Calculated properties

(100) Li2PbGeSe4 surface (I-42m), 10.3 Å film | optPBE-vdW (remark: doubtful: it includes the strain energy of another functional's geometry) | surface formation energy 0.4 J/m^2
(110) Cu7Al3 surface (C2/m), 3.6 Å film | EAM (force field) (remark: doubtful: the cells may differ in a second way, such as a distortion that only some of them made, so their differences needn't come from the stated change) | surface formation energy 1.7 J/m^2
(0001) BiF3 surface (P-3c1), 3.6 Å film | SevenNet-0 (machine-learned potential) | surface formation energy 0.3 J/m^2
(10-11) BaCa2P2 surface (P-3m1), 14.5 Å film | HSE06 hybrid DFT | surface formation energy 0.5 J/m^2
(100) Ti2IrSi2 surface (P4/mbm), 12.2 Å film | HISS (remark: doubtful: it includes the strain energy of another functional's geometry) | surface formation energy 2.6 J/m^2
(010) Mg5Rh6Te surface (Cmmm), 13.1 Å film | PET-OMat-S (machine-learned potential) | surface formation energy 1.5 J/m^2
(110) Nb2RhCo surface (P4/mmm), 4.0 Å film | GGA-PBEsol | surface formation energy 2.6 J/m^2
(11-20) CdZn3S2Te2 surface (P3m1), 6.2 Å film | r2SCAN+SOC (remark: doubtful: it includes the strain energy of another functional's geometry) | surface formation energy 0.3 J/m^2
(001) ZrTiN2 surface (I41/amd), 4.4 Å film | DFT-LDA (remark: doubtful: it includes the strain energy of another functional's geometry) | surface formation energy 1.8 J/m^2
(100) LaAu2Zn2 surface (I4/mmm), 4.1 Å film | PET-MAD-S 1.6 (machine-learned potential) | surface formation energy 1.1 J/m^2
(010) Sr3Pd2As3 surface (Cmcm), 11.2 Å film | MS1 (remark: doubtful: it includes the strain energy of another functional's geometry) | surface formation energy 0.6 J/m^2
(010) Hf3WC4 surface (C2/m), 4.8 Å film | r2SCAN meta-GGA | surface formation energy 3.5 J/m^2
AcSCl (F-43m), (110) surface, 17.2 Å film | HSE06 hybrid DFT | surface formation energy 0.5 J/m^2
(101) VCr2Mn3 surface (P4/mmm), 8.0 Å film | r2SCAN meta-GGA | surface formation energy 3.6 J/m^2
(110) MgPdAuZn surface (F-43m), 8.8 Å film | r2SCAN meta-GGA | surface formation energy 1.1 J/m^2
LaPdGe2 (Cmcm), (001) surface, 6.6 Å film | r2SCAN meta-GGA | surface formation energy 1.1 J/m^2
(001) Ta5Ru6Ni surface (Immm), 12.8 Å film | HSE06 hybrid DFT (remark: doubtful: it includes the strain energy of another functional's geometry) | surface formation energy 2.9 J/m^2
(100) MgBeSn2As4 surface (I-4), 14.4 Å film | HSE06 hybrid DFT | surface formation energy 0.8 J/m^2
(110) Ga2PSb surface (I-42d), 4.1 Å film | r2SCAN+D3(BJ) | surface formation energy 0.7 J/m^2
(100) Pt2CuGa surface (I4/mmm), 9.9 Å film | PET-MAD-S 1.6 (machine-learned potential) | surface formation energy 1.8 J/m^2
(10-10) MgYAl surface (P-62m), 19.0 Å film | HSE12s (remark: doubtful: it includes the strain energy of another functional's geometry) | surface formation energy 1.4 J/m^2
(11-20) Y3N2 surface (R-3m), 5.2 Å film | PET-OMat-S (machine-learned potential) | surface formation energy 1.2 J/m^2
(110) Cs2RbScF6 surface (Fm-3m), 13.2 Å film | vdW-DF2 (remark: doubtful: it includes the strain energy of another functional's geometry) | surface formation energy 0.4 J/m^2
(110) Ag4Zn surface (C2/m), 10.2 Å film | vdW-DF3-opt2 (remark: doubtful: it includes the strain energy of another functional's geometry) | surface formation energy 1.2 J/m^2
(100) LuAu3 surface (Pmmn), 7.4 Å film | SevenNet-0 (machine-learned potential) | surface formation energy 0.8 J/m^2
(010) BeZnTe2 surface (Pmc21), 21.4 Å film | GGA-PBEsol | surface formation energy 0.4 J/m^2
(100) Cd3SSeTe surface (Imm2), 4.4 Å film | r2SCAN meta-GGA | surface formation energy 0.3 J/m^2
(0001) Pd3Cu surface (P63/mmc), 4.4 Å film | MEAM (force field) | surface formation energy 1.3 J/m^2
(100) TiMo3 surface (Cmmm), 9.4 Å film | PET-MAD-S 1.6 (machine-learned potential) | surface formation energy 3.1 J/m^2
(110) Sc3Te4 surface (C2/m), 7.8 Å film | DFT-LDA (remark: doubtful: it includes the strain energy of another functional's geometry) | surface formation energy 0.8 J/m^2
(10-11) RuNi2Cu2 surface (R-3m), 4.4 Å film | r2SCAN+SOC (remark: doubtful: it includes the strain energy of another functional's geometry) | surface formation energy 2.3 J/m^2
(001) AgCuSb surface (I4/mmm), 12.6 Å film | r2SCAN meta-GGA | surface formation energy 0.5 J/m^2